DFT results

DFT (r2SCAN) run on Ca2FeB10 (space group Pbam) finished: total magnetic moment per atom = 0.00 μB per atom
r2SCAN+rVV10 run on KLiZrCl6 (space group P-31c, #163) finished: in-plane (ab) hole effective mass = 16 mₑ, m_h* along c = 19 mₑ